Computed values

Within DFT (r2SCAN), LiCuAl2 in Fm-3m is found to have a D_calc of 3.86 g/cm³, an energy of cohesion of 3.36 eV/atom and a DOS at E_F of 0.196 per eV per atom.

Ag2PbSeI2 in R3m was studied in DFT (r2SCAN), where its D_calc equals 6.30 g/cm³ and its energy of cohesion equals 2.67 eV/atom.

CaVO2F3 in Cc was studied in DFT (r2SCAN), where its D_calc equals 3.10 g/cm³, its energy above the lowest-energy combination of other phases equals 23 meV/atom and its energy of cohesion equals 5.47 eV/atom.

Within DFT (r2SCAN), Ba3GeO in Pm-3m is found to have a D_calc of 5.35 g/cm³, an energy above the lowest-energy combination of other phases of 37 meV/atom, an energy of cohesion of 4.05 eV/atom and a DOS at E_F of 0.02 per eV per atom.

TiGeO4 in Cmmm was studied in DFT (r2SCAN), where its D_calc equals 5.17 g/cm³, its energy above the lowest-energy combination of other phases equals 15 meV/atom and its energy of cohesion equals 5.88 eV/atom.

Si6B2As4O21 in P3 was studied in r2SCAN+rVV10, where its D_calc equals 3.01 g/cm³, its energy above the lowest-energy combination of other phases equals 55 meV/atom and its energy of cohesion equals 5.84 eV/atom.

Li2PdS2 in Immm was studied in r2SCAN+rVV10, where its D_calc equals 3.39 g/cm³, its energy above the lowest-energy combination of other phases equals 115 meV/atom and its energy of cohesion equals 3.75 eV/atom.

Within DFT (PBEsol), PbThTe in P4/nmm is found to have a D_calc of 10.58 g/cm³ and a DOS at E_F of 0.32 per eV per atom.

SrOsRhP2 in P3221 was studied in DFT (r2SCAN), where its D_calc equals 7.99 g/cm³, its energy above the lowest-energy combination of other phases equals 40 meV/atom, its energy of cohesion equals 5.35 eV/atom and its DOS at E_F equals 0.44 per eV per atom.

NaLiS in P213 was studied in vdW-DF3-opt2, where its D_calc equals 1.70 g/cm³.

Within r2SCAN+rVV10, CdSbSe2I in C2/m is found to have a D_calc of 6.00 g/cm³, an energy above the lowest-energy combination of other phases of 1 meV/atom and an energy of cohesion of 2.71 eV/atom.

Within r2SCAN+rVV10, Ag2BiInTe4 in I-42m is found to have a D_calc of 6.15 g/cm³, an energy above the lowest-energy combination of other phases of 100 meV/atom and an energy of cohesion of 2.86 eV/atom.

CsSn2As2 in R-3m was studied in DFT (PBE), where its D_calc equals 5.41 g/cm³, its energy above the lowest-energy combination of other phases equals 42 meV/atom, its energy of cohesion equals 2.87 eV/atom and its DOS at E_F equals 0.39 per eV per atom.

Within DFT (r2SCAN), Ca3MgPd2Cd4 in P4/mbm is found to have a D_calc of 5.82 g/cm³, an energy above the lowest-energy combination of other phases of 11 meV/atom, an energy of cohesion of 2.55 eV/atom and a DOS at E_F of 0.50 per eV per atom.

Within DFT (r2SCAN), CuZrTe2 in P-3m1 is found to have a D_calc of 7.27 g/cm³, an energy above the lowest-energy combination of other phases of 206 meV/atom, an energy of cohesion of 4.12 eV/atom and a DOS at E_F of 0.50 per eV per atom.

Within DFT (PBE), LiNiSi in P-3m1 is found to have a D_calc of 4.54 g/cm³, an energy above the lowest-energy combination of other phases of -4 meV/atom, an energy of cohesion of 4.07 eV/atom and a DOS at E_F of 0.34 per eV per atom.

Li3ZnSi in R3m was studied in DFT (r2SCAN), where its D_calc equals 2.72 g/cm³, its energy of cohesion equals 2.43 eV/atom and its DOS at E_F equals 0.177 per eV per atom.

K2PtSb2 in Cmcm was studied in r2SCAN+rVV10, where its D_calc equals 5.03 g/cm³, its energy of cohesion equals 3.13 eV/atom and its DOS at E_F equals 0.478 per eV per atom.

YPd2Si2 in I4/mmm was studied in DFT (r2SCAN), where its D_calc equals 7.01 g/cm³, its energy above the lowest-energy combination of other phases equals -70 meV/atom, its energy of cohesion equals 5.31 eV/atom and its DOS at E_F equals 0.42 per eV per atom.

LiCuZnSi in F-43m was studied in DFT (PBE), where its D_calc equals 5.19 g/cm³, its energy above the lowest-energy combination of other phases equals 87 meV/atom, its energy of cohesion equals 2.81 eV/atom and its DOS at E_F equals 0.16 per eV per atom.

Lu2SiCl2 in R-3m was studied in r2SCAN+D4, where its D_calc equals 6.00 g/cm³ and its energy above the lowest-energy combination of other phases equals 26 meV/atom.

Y2Cd17 in R-3m (no spin) was studied in DFT (r2SCAN), where its D_calc equals 8.24 g/cm³, its energy of cohesion equals 1.53 eV/atom and its DOS at E_F equals 0.283 per eV per atom.

Co3NiSiP7 in P1 was studied in DFT (r2SCAN), where its D_calc equals 5.07 g/cm³, its energy above the lowest-energy combination of other phases equals 72 meV/atom and its energy of cohesion equals 4.37 eV/atom.

Within DFT (r2SCAN), Sc2CP in P63/mmc is found to have a D_calc of 3.53 g/cm³, an energy above the lowest-energy combination of other phases of 186 meV/atom, an energy of cohesion of 5.73 eV/atom and a DOS at E_F of 0.27 per eV per atom.